Computed values

Formula	Symmetry	System	Method	Volume [Å3/atom]
In3NAs2	P3m1	-	PET-OMat-S (machine-learned potential)	24.8
Cu2TaTi	P-6m2	-	r²SCAN	14.8
B2NP	P-4m2	at 4 GPa	TPSSh	8.6
RbIBrCl	R3m	-	PET-MAD-S 1.6 (machine-learned potential)	36.2
NbTa2CN2	Cm	-	SG4	10.8
ZnCs2Si	Cmcm	-	GGA-PBEsol	36.0
Pd3TeS3Se2	Cm	-	r²SCAN	19.7
ordered In0.75Al0.25Sb0.5As0.5	C2	at 0.5 GPa	r²SCAN	29.8